Calculated properties

gaseous InH2(OSiMe3), name: dihydrido(trimethylsiloxo)indium
functional: binary-encounter-Bethe (BEB) theory on G0W0 levels//ωB97X-D3(BJ)
remark: not checked against measurements
total electron-impact ionization cross section at 100 eV: 19.4 Å²
total electron-impact ionization cross section at 200 eV: 15.5 Å²
total electron-impact ionization cross section at 500 eV: 9.18 Å²
total electron-impact ionization cross section at 1000 eV: 5.60 Å²

a Si vacancy with added 3 H near the interface of Si2N2O on Si(001), 3.5 Å into the Si from interface 1
functional: HISS
remark: one site in one model; shallow levels aren't counted; includes a wider rearrangement of the stack; a broken-symmetry spin state
stable charge with the Fermi level at the VBM of Si: 2 e
stable charge with the Fermi level at the CBM of Si: 0.00 e

fluorinated ZnO(10-10) surface of wurtzite, 11.9 F per nm², Mo atom (bonded to 2 O and 2 Cl, and to O and F of the surface) of intact adsorbed MoO2Cl2, coverage 0.75 per nm²
functional: HSE06 ΔSCF on r2SCAN+rVV10 geometries
remark: not checked against measurements; the surface is metastable, as it has a lower form; partly dissociated, with a bond stretched by over 18%; at best metastable, as a reacted form is lower; a bond of the surface opens; less sure, as electrons probably drifted into a level that the hole pulls down; functionals disagree widely; less sure for a transition metal in a compound
core-level Mo 3d5/2 binding-energy shift (relative to Mo bonded to 2 O and 2 Cl in gaseous MoO2Cl2): -0.06 eV

amorphous InGaZnO4, O atom (bonded to 3 Ga; 3.43 Å from the defect) at interstitial H (charge -1; as H on metal; nearest metals Zn at 1.6 Å, In at 1.9 Å, Zn at 2.5 Å, Ga at 3.5 Å and Ga at 3.5 Å)
functional: LAK on r2SCAN geometries
remark: such values missed their lab check; a learned potential made the glass; usually not the lowest form at this charge
quadrupole coupling C_Q of ¹⁷O: 3.50 MHz

monoclinic HfO2 [P21/c], Zr incorporated on the Hf sublattice paired with a Cu interstitial, charge +2, spin 1/2, about C1 symmetry, nucleus: O with 1 Cu at 1.90 Å and 3 Hf at 2.14 to 2.20 Å, 1.9 Å from the atom with the most spin, the higher in isotropic coupling's size of 2 such
functional: r2SCAN on HSE06 geometries
quadrupole coupling eQVzz/h of ¹⁷O: -3.54 MHz
net spin on the atom (in its Voronoi cell): 0.104 electrons

bare (110)-oriented Mo, band of the symmetric C-H stretch of CH3 bonded to O (one mode per cell) at the reacting site before the step OMe* → O* + CH3* (earlier: OMe is adsorbed alone), 1.1 nm² cell
functional: DFT-PBEsol
mean length of the stretching bonds: 1.103 Å

decomposition of Al(C2H5)3* to Al(C2H5)2* + C2H5* on C2H5-covered Al/Ir-terminated IrAl(110) at 3.9 C2H5/nm², 1.02 nm² cell
functional: optB88-vdW//rev-vdW-DF2
remark: the same calculation in rev-vdW-DF2 missed its lab check on clean surfaces' barriers
energy of the transition state relative to the gas-phase reactant: -0.92 eV

beta-Si3N4 [P63/m], Sc on Si's site, charge 0, spin 1/2, about Cs symmetry, nucleus: Sc with 4 N at 1.97 to 2.06 Å, part of the defect, 2.06 Å from the atom with the most spin
functional: r2SCAN on HSE06 geometries
net spin on the atom (in its Voronoi cell): -0.008 electrons